DFT results

| crystal | space group | system | functional | mean electron effective mass [m_e] |
|---|---|---|---|---|
| As2O3 | C2 | - | r2SCAN+D3(BJ) | 1.18 |
| Fr2TlRhF6 | Fm-3m | - | GGA-PBEsol | 0.94 |
| Cd5SSe4 | I-4m2 | - | SCAN+rVV10 | 0.09 |
| Cs2MgCdSbAs | I2_12_12_1 | - | mBEEF | 0.18 |
| BaSr3Hf2Se8 | Pm | - | GGA-PBEsol | 0.59 |
| MgZnGeO4 | Imma | - | LDA | 0.27 |
| BiTe2 | C2/m | 2D sheet, layer number N = 1 | rVV10 | 0.18 |
| Sr2ScBiO6 | R-3 | - | vdW-DF | 0.63 |
| WMoTe4 | Cmm2 | 2D sheet, thickness of 2 layers | r²SCAN | 0.41 |
| MgCdZnSe3 | Imm2 | - | r2SCAN+D3(BJ) | 0.15 |
| BaY2O4 | Fd-3m | - | AM05 | 0.46 |
| Ba2MgS2I2 | I4/mmm | - | WC | 0.45 |